{"formula": "methylated amorphous SiO2 with 2.8 × 10¹⁴ Si-CH3/cm² and 1.4 × 10¹⁴ OH/cm² (SiOCH model)", "case": "reaction [C5H7O2]* + MoO2Cl2 → Cl* + [C5H7O2]MoO2Cl* at a full inhibitor layer of acetylacetone (enol) (bound by Hacac + OH* → C5H7O2* + H2O; 0.7 per nm²), 1.45 nm² cell, gas at 10 Pa", "xc": "transition-state theory on optB88-vdW//r²SCAN+rVV10", "remark": "not checked against measurements; from a constrained structure, not a true saddle; one patch of a glass that a learned potential made; the slab may have a lower form; with estimated vibrations", "log10 of the rate constant of the reaction from the adsorbed state in s⁻¹ (400 °C)": -3.9}